- 5-layer stack of InSe in AbbA CaaC AbbA BccB CaaC stacking, sites lettered from the bottom, anions in capitals: r2SCAN+rVV10 (remark: not checked against measurements) interlayer E_bind (per interface) 14.89 meV Å⁻², electrostatic potential step Δφ across the slab (vacuum above minus below) -1.0 mV, out-of-plane 2D polarization (positive upward) -0.009 pC/m
- heterobilayer with MoS₂ on top of polar CuGaP₂Se₆, 2×2 on 1×1 cells, the polar layer strained to fit, the polar layer's dipole away from MoS2, which lies on its side without the Cu: optB86b-vdW (remark: not checked against measurements; sensitive to the choice of valence shells) interlayer binding energy per unit area 20.26 meV Å⁻², perpendicular distance between facing atomic planes of neighbouring layers 3.350 Å
- bilayer of GaSe-type In2SeTe (Se-In-In-Te from the bottom) sliding from AbbA BaaB to AbbA CbbC stacking, sites lettered from the bottom, anions in capitals: optB86b-vdW (remark: not checked against measurements; sensitive to the choice of valence shells) interlayer binding energy (in AbbA CbbC stacking) 19.10 meV/Å², interlayer sliding barrier from the AbbA CbbC stacking 28.32 meV per unit cell, sliding barrier per area (out of AbbA CbbC stacking) 1.881 meV/Å², energy barrier to sliding out of AbbA BaaB stacking 17.26 meV per unit cell, peak interlayer shear stress (out of AbbA CbbC stacking) 386 MPa
- monolayer PtSe2 on a polar monolayer of CuGaP2Se6, √3×√3 on 1×1 cells, rotated by 30°, the polar layer strained to fit, the polar layer's dipole towards PtSe2, which lies on its side with the Cu: r2SCAN+rVV10 (remark: not checked against measurements) interlayer binding energy per unit area 18.78 meV Å⁻², perpendicular distance between facing atomic planes of neighbouring layers 3.150 Å, voltage of the top-side vacuum with respect to the bottom-side vacuum 0.221 V, sheet density of electrons donated to PtSe₂ by the polar layer 5.53 ×10¹² cm⁻²
- few-layer MoS₂ (N = 5) with AbA BcB CaC BcB AbA stacking, sites lettered from the bottom, anions in capitals: optB86b-vdW (remark: not checked against measurements; this method probably binds layers somewhat too strongly) interlayer E_bind (per interface) 25.23 meV Å⁻²
- bilayer CdBr₂ (parallel stacking) sliding AbC AbC to AbC BcA, sites lettered from the bottom, anions in capitals: rev-vdW-DF2 (remark: not checked against measurements; sensitive to the choice of valence shells) interlayer binding energy (AbC AbC stacking) 12.36 meV Å⁻², interlayer slip barrier from AbC AbC stacking 14.51 meV per unit cell, ΔEb/A for sliding out of AbC AbC stacking 1.058 meV Å⁻², sliding barrier starting from the AbC BcA stacking configuration 12.22 meV per unit cell, peak sliding shear stress from the AbC AbC stacking configuration 225 MPa
- heterobilayer with MoS₂ on top of polar CuInP₂Se₆, 2×2 on 1×1 cells, the polar layer strained to fit, the polar layer's dipole away from MoS2, which lies on its side without the Cu: optB86b-vdW (remark: not checked against measurements; sensitive to the choice of valence shells) interlayer binding energy per unit area 20.41 meV Å⁻², perpendicular distance between facing atomic planes of neighbouring layers 3.340 Å
- monolayer PtS2 on a polar monolayer of α-In2Se3, 2×2 on √3×√3 cells, rotated by 30°, the polar layer strained to fit, the polar layer's dipole towards PtS2, which lies on its fourfold side: rev-vdW-DF2 (remark: not checked against measurements; sensitive to the choice of valence shells) interlayer binding energy per unit area 13.66 meV Å⁻², perpendicular distance between facing atomic planes of neighbouring layers 3.270 Å
- 6-monolayer-thick WS₂ film with AbA/BcB/CaC/AbA/BcB/CaC stacking order, sites lettered from the bottom, anions in capitals: optB86b-vdW (remark: not checked against measurements; this method probably binds layers somewhat too strongly) interlayer E_bind (per interface) 25.14 meV Å⁻²
- bilayer of boron phosphide on MoSSe (Se-Mo-S from the bottom) sliding from AbA Bc to AbA Ca stacking, sites lettered from the bottom, anions in capitals, strained to a common lattice: DFT-LDA (remark: not checked against measurements; the LDA lacks long-range dispersion) interlayer binding energy (in AbA Bc stacking) 13.71 meV/Å²
- bilayer of GaSe-type Ga2SSe (S-Ga-Ga-Se from the bottom) on H-MoTe2 sliding from AbA BaaB to AbA CbbC stacking, sites lettered from the bottom, anions in capitals, strained to a common lattice: DFT-LDA (remark: not checked against measurements; the LDA lacks long-range dispersion) interlayer binding energy (in AbA BaaB stacking) 10.72 meV/Å²
- 6-layer stack of BN in Ab Bc Ca Ab Bc Ab stacking, sites lettered from the bottom, anions in capitals: rev-vdW-DF2 (remark: not checked against measurements; this method probably binds layers somewhat too strongly) interlayer E_bind (per interface) 21.41 meV Å⁻²
- vdW trilayer of MoS₂ (AbA, bottom), MoS₂ (BaB, middle) and WS₂ (AcA, top), sites lettered from the bottom, anions in capitals, strained to a common lattice: optB86b-vdW (remark: not checked against measurements; this method probably binds layers somewhat too strongly) interlayer E_bind (per interface) 25.18 meV Å⁻²
- vdW stack of 4 WSe₂ monolayers in an AbA/BcB/CbC/AcA arrangement, sites lettered from the bottom, anions in capitals: optB86b-vdW (remark: not checked against measurements; sensitive to the choice of valence shells) interlayer E_bind (per interface) 25.00 meV Å⁻²
- SnSSe/ZrSe₂ van der Waals bilayer sliding from AbC AbC to AbC BcA stacking, upper SnSSe layer with S facing ZrSe₂, Se facing vacuum and Sn in between, sites lettered from the bottom, anions in capitals, strained to a common lattice: DFT-LDA (remark: not checked against measurements; rough, as the gap is nearly or fully closed; the LDA lacks long-range dispersion) interlayer binding energy (AbC AbC stacking) 14.01 meV Å⁻²
- bilayer of MoSiGeN4 (N-Si-N-Mo-N-Ge-N from the bottom) on MoSi2N4 sliding from AbBcBbA BcCaCcB to AbBcBbA CaAbAaC stacking, sites lettered from the bottom, anions in capitals, strained to a common lattice: optB86b-vdW (remark: not checked against measurements; this method probably binds layers somewhat too strongly) interlayer binding energy (in AbBcBbA BcCaCcB stacking) 26.81 meV/Å², sliding barrier (out of AbBcBbA BcCaCcB stacking) 12.43 meV per unit cell, sliding barrier per area (out of AbBcBbA BcCaCcB stacking) 1.675 meV/Å², sliding barrier (out of AbBcBbA CaAbAaC stacking) 12.40 meV per unit cell
- monolayer H-WTe2 on a polar monolayer of α-In2Se3, 2×2 on √3×√3 cells, rotated by 30°, the polar layer strained to fit, the polar layer's dipole away from H-WTe2, which lies on its sixfold side: optB86b-vdW (remark: not checked against measurements; rough, as the gap is nearly or fully closed; sensitive to the choice of valence shells) interlayer binding energy per unit area 19.73 meV Å⁻², perpendicular distance between facing atomic planes of neighbouring layers 3.490 Å
- bilayer of PtSSe (Se-Pt-S from the bottom) on PtSSe (S-Pt-Se from the bottom) sliding from AbC AcB to AbC BaC stacking, sites lettered from the bottom, anions in capitals: rev-vdW-DF2 (remark: not checked against measurements; sensitive to the choice of valence shells) interlayer binding energy per unit area 20.35 meV Å⁻², E_barrier for interlayer sliding 24.67 meV per unit cell, activation energy per unit area for layer sliding 2.165 meV Å⁻², theoretical shear strength for interlayer slip 528 MPa
- monolayer boron phosphide on a polar monolayer of α-In2Se3-type Ga2S3, 2×2 on √3×√3 cells, rotated by 30°, the polar layer strained to fit, the polar layer's dipole away from boron phosphide, which lies on its sixfold side: r2SCAN+rVV10 (remark: not checked against measurements) interlayer binding energy per unit area 14.03 meV Å⁻², perpendicular distance between facing atomic planes of neighbouring layers 3.610 Å, voltage of the top-side vacuum with respect to the bottom-side vacuum -1.308 V, electron transfer from the polar layer to boron phosphide -7.74 ×10¹² cm⁻²
- heterobilayer with ZrS₂ on top of polar CuInP₂Se₆, √3×√3 on 1×1 cells, rotated by 30°, the polar layer strained to fit, the polar layer's dipole towards ZrS2, which lies on its side with the Cu: optB86b-vdW (remark: not checked against measurements; rough, as the gap is nearly or fully closed; sensitive to the choice of valence shells) interlayer binding energy per unit area 22.67 meV Å⁻², perpendicular distance between facing atomic planes of neighbouring layers 3.060 Å
- monolayer boron phosphide on a polar monolayer of CuInP2Se6, 2×2 on 1×1 cells, the polar layer strained to fit, the polar layer's dipole towards boron phosphide, which lies on its side with the Cu: optB86b-vdW (remark: not checked against measurements; sensitive to the choice of valence shells) interlayer binding energy per unit area 20.34 meV Å⁻², perpendicular distance between facing atomic planes of neighbouring layers 3.550 Å
- SnSSe/SnS₂ van der Waals bilayer sliding from AbC AcB to AbC BaC stacking, upper SnSSe layer with S facing SnS₂, Se facing vacuum and Sn in between, sites lettered from the bottom, anions in capitals, strained to a common lattice: rev-vdW-DF2 (remark: not checked against measurements; sensitive to the choice of valence shells) layer–layer binding energy per unit area, AbC BaC stacked 17.32 meV Å⁻², sliding barrier out of AbC BaC stacking 23.22 meV per unit cell, sliding energy barrier per unit area, starting from AbC BaC stacking 1.942 meV Å⁻², sliding barrier out of AbC AcB stacking 18.47 meV per unit cell, interlayer shear strength τs out of AbC BaC stacking 442 MPa
- 1L-PtSe₂ on polar 1L-Ga₂S₃ (α-In₂Se₃ type), 1×1 on 1×1 cells, the polar layer strained to fit, the polar layer's dipole towards PtSe2, which lies on its fourfold side: optB86b-vdW (remark: not checked against measurements; sensitive to the choice of valence shells) interlayer binding energy per unit area 20.44 meV Å⁻², perpendicular distance between facing atomic planes of neighbouring layers 2.960 Å
- antiparallel bilayer of GaSe-type AlSe on SnS2 sliding from AbC AccA to AbC BaaB stacking, sites lettered from the bottom, anions in capitals, strained to a common lattice: DFT-LDA (remark: not checked against measurements; the LDA lacks long-range dispersion) interlayer binding energy (in AbC AccA stacking) 9.86 meV/Å²